Crystal; Symmetry; Theory; Remark; ΔHf [eV/atom]
YLu3Ni4Sb4; No. 215; r²SCAN; -; -0.97
HfZrTiTeS5; No. 1; HSE06+D3(BJ); -; -1.61
Li2InGaTe4; No. 82; r2SCAN+D3(BJ)-ATM; -; -0.75
CsZnAs; No. 187; r²SCAN; -; -0.57
Li2GaAlO4; No. 82; PBEsol; -; -2.40
La3Zn2Ge; No. 65; BEEF-vdW; -; -0.50
YFe2Ga2C; No. 123; r2SCAN+rVV10; doubtful: it includes the strain energy of another functional's geometry; -0.25
ordered Sr0.5Ca0.5Si2; No. 164; rSCAN; doubtful: it includes the strain energy of another functional's geometry; -0.40